Calculated properties

One N2 molecule in SiO2 glass (diffusion bottleneck of a single cell, in an Si8O8 ring, centered 2.04 Å from the closest atom of the guest-free glass, closest contact d(N–O) = 2.59 Å) was studied in r2SCAN+rVV10 (remark: a learned potential made the glass), where its length of the activated jump equals 6.5 angstrom, its largest net atomic displacement in the glass network on barrier crossing equals 0.3 angstrom, its energy barrier for that single jump from its higher-energy side at coarser settings equals 0.76 eV and its barrier height of that single hop above the lower of its two minima, at coarser numerical settings equals 1.25 eV.
An O atom (bonded to 1 In, 1 Ga and 1 Zn; 3.01 Å from the defect) at interstitial H (charge -1; as H on metal; nearest metals Ga at 1.6 Å, In at 2.7 Å, Ga at 2.7 Å, Ga at 2.9 Å and Zn at 2.9 Å) in a-InGaZnO4 (low density, 5.24 g/cc) was studied in HSE06 on r2SCAN geometries (remark: such values missed their lab check; a learned potential made the glass; usually not the lowest form at this charge), where its NQCC C_Q for ¹⁷O equals 5.20 MHz.